formula & system & method & remark & result \\
\hline
the reaction SiH4* + Br* → SiH3* + HBr* on Si-terminated tetragonal MoSi2(112) & - & RPBE//rev-vdW-DF2 & - & energy barrier measured from the isolated adsorbed reactants 1.53 eV \\
amorphous indium gallium zinc oxide with an atomic ratio of In:Ga:Zn = 2:1:1 & O atom (bonded to 2 In and 1 Ga; 2.93 Å from the defect) at an O vacancy (charge 0; the missing O was bonded to 1 In, 1 Ga and 1 Zn; nearest metals Ga at 1.5 Å, In at 1.9 Å, Zn at 2.5 Å, Ga at 3.4 Å and Zn at 3.5 Å) & LAK on r2SCAN geometries & such values missed their lab check; a learned potential made the glass & ¹⁷O QCC (C_Q) 4.53 MHz \\